triclinic C$_9$H$_6$S$_2$ [P$\bar{1}$, triclinic] / r2SCAN+rVV10 / NN C–H separation 1.08 Å / shortest C–C distance 1.36 Å / NN C–S separation 1.67 Å